Calculated properties

C13H19N5O3 (P-1) by r2SCAN+rVV10 → me* (DOS) 6.8 m₀, CB effective density of states at 300 K 4.4e+20 per cm³, energy offset of the second conduction band from the first 0.01 eV, hole mass 22 m₀, hole density-of-states effective mass 12 m₀, effective density of states in the valence band at 300 K 1.1e+21 per cm³